Computed values

DFT (PBE) run on trirutile-type nickel tantalate (remark: of the electrons alone, at long wavelengths) finished: index of refraction (n) = 2.57, linear birefringence = 0.0696
r2SCAN meta-GGA run on PrAlO3 (R-3c) (remark: of the electrons alone, at long wavelengths) finished: index of refraction (n) = 2.07, linear birefringence = 0.0214
HSE06 hybrid DFT run on BaY2ZnO5 (Pnma) (remark: of the electrons alone, at long wavelengths) finished: index of refraction (n) = 1.99, linear birefringence = 0.0173
HSE06 hybrid DFT run on columbite cobalt niobate, at the r2SCAN+rVV10 geometry (remark: on the structure from r²SCAN+rVV10, of the electrons alone, at long wavelengths) finished: index of refraction (n) = 2.25, linear birefringence = 0.120
HSE06+D3 run on T′-neodymium cuprate (remark: of the electrons alone, at long wavelengths) finished: index of refraction (n) = 2.18, linear birefringence = 0.266
DFT (PBEsol) run on rock-salt strontium selenide (remark: of the electrons alone, at long wavelengths) finished: index of refraction (n) = 2.32, linear birefringence = 0.000 [measured: refractive index 2.22 (at 589 nm)]
DFT (PBE) run on BaSm2ZnO5 (Pnma) (remark: of the electrons alone, at long wavelengths) finished: index of refraction (n) = 2.16, linear birefringence = 0.0337
DFT (PBEsol) run on BiTeI (P3m1), on the r2SCAN+rVV10 structure (remark: on the structure from r²SCAN+rVV10, of the electrons alone, at long wavelengths) finished: index of refraction (n) = 3.45, linear birefringence = 0.812
r2SCAN+D3 run on chalcopyrite cadmium silicon arsenide (remark: of the electrons alone, at long wavelengths) finished: index of refraction (n) = 3.35, linear birefringence = 0.0182
revPBE run on zincospiroffite (Zn2Te3O8) (remark: it relaxed far from the starting structure; of the electrons alone, at long wavelengths) finished: index of refraction (n) = 1.92, linear birefringence = 0.344
RPBE run on YInO3 (P63cm) (remark: of the electrons alone, at long wavelengths) finished: index of refraction (n) = 2.11, linear birefringence = 0.0508
DFT (PBEsol) run on ZnTe (F-43m), on the r2SCAN+rVV10 structure (remark: on the structure from r²SCAN+rVV10, of the electrons alone, at long wavelengths) finished: index of refraction (n) = 3.02, linear birefringence = 0.000 [measured: refractive index 2.98 (at 632 nm)]
r2SCAN meta-GGA run on barium titanium germanate (Ba2TiGe2O8) (Cmm2), at the r2SCAN+rVV10 geometry (remark: of the electrons alone, at long wavelengths) finished: index of refraction (n) = 1.82, linear birefringence = 0.0348
r2SCAN meta-GGA run on beta-magnesium silicide, r2SCAN-D4 optimized structure (remark: of the electrons alone, at long wavelengths) finished: index of refraction (n) = 3.56, linear birefringence = 0.000 [measured: refractive index 4 (at 550 nm, approximate value)]
PBE+D3 run on eulytine (bismuth orthosilicate) (remark: of the electrons alone, at long wavelengths) finished: index of refraction (n) = 2.07, linear birefringence = 0.000 [measured: refractive index 2.05 (eulytine, at 589 nm)]
HSE06 hybrid DFT run on nickel tungstate (NiWO4) (P2/c), structure relaxed with r2SCAN+D3 (remark: on the structure from r²SCAN+D3, of the electrons alone, at long wavelengths) finished: index of refraction (n) = 2.24, linear birefringence = 0.125